DFT results

clean Mo(110), reaction [C4H9S]* + Hf(NMe2)4 → NMe2* + [C4H9S]Hf(NMe2)3 (Hf(NMe2)4 = tetrakis(dimethylamido)hafnium) at a full inhibitor layer of butanethiol (bound by BuSH → C4H9S* + ½ H2; 5.9 per nm²), surface cell area 1.54 nm², p = 10 Pa by transition-state theory on rev-vdW-DF2//r²SCAN+rVV10 (remark: not checked against measurements; an inhibitor lifts off the surface, over an unknown barrier; from a constrained structure, not a true saddle; the final products' energy is unknown; with estimated vibrations) -> lg(r_net / s⁻¹) per site, competing pathways excluded, T = 150 °C -81.4, lg(r_net / s⁻¹) per site, competing pathways excluded, T = 250 °C -67.0, lg(r_net / s⁻¹) per site, competing pathways excluded, T = 350 °C -57.2
SiO2 on Si(001) under 1.5% biaxial tension, Si atom (bonded to 2 O at 1.65 Å and 2 Si at 2.31 to 2.37 Å; 0.6 Å into the amorphous SiO2 from the interface) in a stack by PBEsol ΔSCF on HSE06 geometries (remark: atoms' shifts narrowly missed their lab check; one small model of the interface; the frozen core made Si's shifts 12% too large in test molecules; includes this model's interface dipole) -> Si 2p core-level shift with respect to the mean binding energy in the silicon interior 1.57 eV, initial-state Si 2p CLS (vs. Si interior average) 0.80 eV, final-state (relaxation) component of the Si 2p chemical shift referenced to the mean peak position inside the silicon 0.77 eV
Si28B6P4O75 model of BPSG with three B and two P for every 14 Si, reaction P-O + H2O → P-OH + H-O of one molecule with one P-O bond, single representative site, bond length 1.56 Å, bond angle 151° at the leaving O, nearest neighbors 4 O for the attacked P and 1 P and 1 Si for the leaving O by r²SCAN+rVV10 (remark: not checked against measurements; the glass is a bond-switching model; other bonds change too) -> pre-reaction complex (PRC) formation energy from the free gas molecule and the empty glass host -0.98 eV
α-cristobalite SiO2(101) surface with 4.9 single silanol groups per nm², C atom (in C6H16HfN2; bonded to 2 H, N and C; one of 2 alike) of the adsorbed product of the step O-Hf(NEtMe)3* + H → O-Hf(NEtMe)2* + HNEtMe (earlier: Hf(NEtMe)4 binds at O-H and loses NEtMe as HNEtMe), adsorbed at a surface density of 0.61 × 10¹⁴ per cm² by r²SCAN+rVV10 (remark: the product may have lower forms) -> C–H bond length 1.10 Å, C–N bond length 1.46 Å, d(C–C) 1.53 Å, height z (z = 0 at the top heavy atom of the adsorbate-free surface) 2.4 Å
amorphous In-Ga-Zn oxide (In:Ga:Zn = 3:1:2), O atom (bonded to 3 In and 1 Zn at 1.91 to 2.27 Å), defect-free, quenched sample 2 by r2SCAN (remark: such values missed their lab check; a learned potential made the glass) -> oxygen-17 quadrupolar coupling C_Q 2.44 MHz, asymmetry ηQ of the quadrupole coupling tensor 0.30
gas-phase dissociative ionization e⁻ + nPrSH → nPr + SH⁺ + 2 e⁻, parent molecule: 1-propanethiol by r²SCAN-D4//ωB97X-D3(BJ) (remark: not checked against measurements) -> thermochemical onset at 0 K 13.27 eV
surface reaction SiCl(CH3)2_ads → Si(CH3)2_ads + Cl_ads on single-crystal Ni(111) by optB88-vdW//rev-vdW-DF2 (remark: not checked against measurements) -> surface reaction energy ΔE, each adsorbate in its own cell -0.35 eV
aqueous [In(C2H4NO2)(H2O)4]²⁺ ion, octahedral, singlet, ligand bound by 1 O on N and 1 carbonyl O, protonated at amide N; ligand, in any protonation state: acetohydroxamate by ωB97M-V/SMD//B3LYP-D4 with no outer waters -> energy of the highest occupied molecular orbital -9.344 eV, lowest unoccupied molecular orbital (LUMO) energy (state may be diffuse) -0.051 eV, implicit-solvent free energy of solvation -943.4 kJ mol⁻¹, μ (center-of-mass origin) 11.63 D
O vacancy with added H and F near the interface of amorphous HfO2 on amorphous InGaZn4O7, d_int = 0.6 Å (in a-InGaZn4O7, from interface #1) by TASK (remark: one site in one model; a metastable level in HSE06; the glass itself may hold the carrier; the same calculation in HSE06 missed its lab check) -> +1/0 trap level above the valence band edge of amorphous InGaZn4O7 0.19 eV
an isolated pair of neutral Cu and Xe atoms, lowest electronic state found, classical scattering by the repulsive part of the potential, by centre-of-mass energy by scalar-relativistic LDA (remark: not checked against measurements) -> elastic momentum-transfer cross section Qm at 100 eV 4.38 Å², elastic momentum-transfer cross section Qm at 300 eV 2.81 Å², elastic momentum-transfer cross section Qm at 1000 eV 1.59 Å², elastic momentum-transfer cross section Qm at 3000 eV 0.837 Å²
aqueous half-reaction [Sn(C2O4)(OH)2(H2O)2] + 2 e⁻ ⇌ [Sn(C2O4)(OH)2]²⁻ + 2 H2O, ligand, in any protonation state: oxalate by ωB97M-V/SMD//B3LYP-D4 with no outer waters and a literature proton hydration energy (remark: this method missed its lab check; the method's mean absolute error on like measurements is 0.49 V) -> standard redox potential (vs. SHE) -0.03 V
gaseous Se(SH), name: (sulfanyl)selenium by binary-encounter-Bethe (BEB) theory on Hartree-Fock orbitals with an ωB97M-V threshold (remark: not checked against measurements) -> total electron-impact ionization cross section at 10 eV 0.131 Å², total electron-impact ionization cross section at 12 eV 0.816 Å², total electron-impact ionization cross section at 15 eV 2.11 Å², total electron-impact ionization cross section at 20 eV 4.16 Å², total electron-impact ionization cross section at 30 eV 6.54 Å², total electron-impact ionization cross section at 50 eV 8.07 Å²
gas-phase reaction TaBr4 → TaBr3 + Br by optB88-vdW//PBE0-D3(BJ) (remark: not checked against measurements; a ground state's spin is unsure) -> ΔHr(T = 298 K) 377.3 kJ mol⁻¹
dissociative electron attachment to gas-phase HfHCl yielding H⁻ and HfCl by r²SCAN-D4//ωB97X-D3(BJ) (remark: not checked against measurements) -> thermochemical onset at 0 K 2.33 eV
OsLu3 (Pnma, #62), crystal structure from r2SCAN, cell edges c, a, b in order of increasing length by PBEsol + Boltzmann transport with a constant mean free path (remark: not checked against measurements) -> transverse orbital magnetoresistance Δρ/ρ at Bλ = 100 T nm (averaged over three axes) 3.3 %, transverse orbital magnetoresistance Δρ/ρ at Bλ = 1000 T nm (averaged over three axes) 86 %, ordinary (orbital) longitudinal magnetoresistance averaged over three axes at a field–mean-free-path product of 100 T nm 1.9 %, ordinary (orbital) longitudinal magnetoresistance averaged over three axes at a field–mean-free-path product of 1000 T nm 43 %
Pb2ZrTiO6 (PZT 50/50) (R3m, #160), substitutional Mo impurity at the Zr site by DD-RSH-CAM -> closest molybdenum–oxygen distance, charge state -1 2.07 Å, off-center distance of the Mo dopant, charge state -1 0.14 Å, closest molybdenum–oxygen distance, charge state -3 2.07 Å, off-center distance of the Mo dopant, charge state -3 0.12 Å
GaN (gallium nitride) (F-43m, #216), titanium replacing gallium at the intrinsic stacking fault on the (111) plane, q = +1 by r2SCAN -> QTAIM charge of Ti in the site adjacent to the fault plane 2.05 e, dNN(Ti), site closest to fault plane 1.923 Å, Bader charge on Ti in the bulk-like region far from the fault 2.04 e, dNN(Ti) far from the fault 1.926 Å
the reaction Rh(CH2CHCH2)2(CH2CHCH)* → Rh(CH2CHCH2)2* + CH2CHCH* on Rh(111) by harmonic transition-state theory on rev-vdW-DF2 (remark: this method missed its lab check on barriers; the saddle has no imaginary mode on a rigid slab) -> log10(k1/s⁻¹), forward step, T = 200 °C 11.5, log10(k1/s⁻¹), forward step, T = 300 °C 11.8, log10(k1/s⁻¹), forward step, T = 400 °C 12.0, log10(k_rev/s⁻¹) at 300 °C, per site at unit coverages 10.1
a-SiOₓ (x = 1.75, Si40O70 model), reaction Si-O + H2O → Si-OH + H-O of one molecule with one Si-O bond, one representative site, d(Si–O) = 1.63 Å, ∠Si–O–Si = 139°, attacked Si bound to 4 O, leaving O to 2 Si by transition-state theory on r²SCAN+rVV10 (remark: not checked against measurements; the glass is a bond-switching model; the highest of 2 saddles; rough, as the saddle's unstable mode wasn't resolved; a higher saddle may lie on the way; no tunnelling or back reaction) -> log10 prefactor (s⁻¹, incl. ZPE term, 900 °C) 11.2
pristine Ru(0001) against a methylated amorphous SiO2 model of SiOCH bearing 2.8 Si-CH3 and 1.4 OH groups per nm², initial uptake of tricarbonyl(trimethylenemethane)ruthenium after the inhibitor butanal (100 Pa; a full layer wherever it stays), p_precursor = 10 Pa by transition-state theory on rev-vdW-DF2//r²SCAN+rVV10 (no better than guessing on published processes) (remark: this method missed its lab check on sticking probabilities; first steps on ideal surfaces, not a film's selectivity; one patch of a glass that a learned potential made; the slab may have a lower form; this approach missed its lab check on selectivity; uptake on Ru(0001) may be too high; uptake on SiOCH may be too low) -> log10[uptake rate on Ru(0001) / uptake rate on SiOCH] at 150 °C -1.4
gaseous MoCp2(OH)2, name: bis(cyclopentadienyl)dihydroxomolybdenum by ωB97M-V without VV10//ωB97X-D3(BJ) -> dipole moment μ 3.97 D
amorphous InGaZnO4 with a low mass density of 4.75 g cm⁻³, O atom (bonded to 2 In and 1 Zn; 3.24 Å from the defect) at interstitial H (charge -1; as H on metal; nearest metals Ga at 1.6 Å, In at 2.2 Å, Zn at 3.5 Å, Zn at 3.8 Å and In at 4.0 Å) by HSE06 on r²SCAN geometries (remark: such values missed their lab check; a learned potential made the glass; usually not the lowest form at this charge) -> oxygen-17 quadrupolar coupling C_Q 4.32 MHz
free-standing (-111) slab of monoclinic (P21/c) ZrO2 with 6 cation layers, adsorbate-free, 1 Sr substituted for Zr and 1 O removed per 44 Å² cell, Sr one cation layer below the outermost by PBEsol on r²SCAN+rVV10 geometries (remark: the same calculation in r2SCAN+rVV10 missed its lab check) -> segregation energy from the film's middle (negative if favorable) -0.410 eV per Sr
TiAl (titanium aluminide) (P4/mmm, #123), freestanding 1.83-nm-thick (001)-oriented thin film, indices of the four-atom cell, 9 atomic layers, both faces Al-terminated, 300 K, current along [1-10] by RPBE on rescaled r²SCAN geometries (remark: not checked against measurements) -> G_ball/W (ΔEF = -0.2 eV) 17.6 G₀/nm, G_ball/W (ΔEF = -0.1 eV) 17.0 G₀/nm, G_ball/W (ΔEF = +0.1 eV) 13.7 G₀/nm, G_ball/W (ΔEF = +0.2 eV) 11.7 G₀/nm
gas-phase silylation reaction Ir(CH2CHCH2)(CO)3 + Si2H6 → Ir(SiH3)(CO)3 + SiH3CH2CHCH2 by PW6B95-D3(BJ) on a saddle from the learned potential OrbMol-v2 (remark: not checked against measurements; DFT didn't confirm this saddle) -> electronic energy of the transition state for step 1 of 2 on the singlet pathway relative to the separated reactants 64.4 kJ mol⁻¹
reaction Ru(C2H5)Cp(CO)2* → Ru(CH3CH)Cp(CO)2* + H* on Ru(10-15) by rev-vdW-DF2 (remark: this method missed its lab check) -> forward activation barrier from the adsorbed reactant 0.69 eV, apparent activation energy relative to the gas-phase reactant -2.80 eV
HCHO adsorbed on Si-terminated C49-TiSi2(021) (axes a < c < b) by detailed balance with unit sticking on RPBE//rev-vdW-DF2 (remark: the same calculation in rev-vdW-DF2 missed its lab check on binding energies; the surface itself rearranges) -> common logarithm of the desorption rate coefficient k_des in s⁻¹ at 200 °C 6.5, common logarithm of the desorption rate coefficient k_des in s⁻¹ at 300 °C 8.4, common logarithm of the desorption rate coefficient k_des in s⁻¹ at 400 °C 9.7
elementary step CH2CH* → CH2C* + H* at the Co/Si-terminated (100) surface of CoSi by optB88-vdW//rev-vdW-DF2 (remark: not checked against measurements) -> surface reaction energy ΔE, each adsorbate in its own cell 0.82 eV
Na adsorbed on free-standing monolayer 1T-SnS2 by r²SCAN+rVV10 (remark: depends on the cell's size; not checked against measurements) -> E^f[D^0] with bcc Na as the Na reservoir -1.37 eV
reaction vtms* → Si(CH3)3* + CH2CH* on Cu(111), vtms: vinyltrimethylsilane, SiC5H12 by optB88-vdW//rev-vdW-DF2 (remark: not checked against measurements) -> surface reaction energy ΔE, each adsorbate in its own cell 0.54 eV
the gas-phase dissociation GaMe(O2CH) → Ga(O2CH) + CH3 by PBE0-D3(BJ)//ωB97X-D3(BJ) (remark: not checked against measurements) -> BDE at 0 K 1.08 eV
alpha-alumina, Fe in an interstitial position, charge 0, spin 1, about S6 symmetry, nucleus: Fe with 2 Al at 2.13 Å and 6 O at 2.13 Å, part of the defect and with the most spin by r²SCAN on HSE06 geometries (remark: transition-metal guests' couplings missed their lab check; the orbital term is left out, and may be large) -> ⁵⁷Fe isotropic HFC constant -28.0 MHz, anisotropic ⁵⁷Fe hyperfine coupling constant b (A∥ = a + 2b) -3.38 MHz